DFT results

Q: What does DFT-HSE06 give for the (11-20) Ta2WN3 surface (P-6m2) (4.4 Å film)?
A: The theoretical E_gap is 0.00 eV.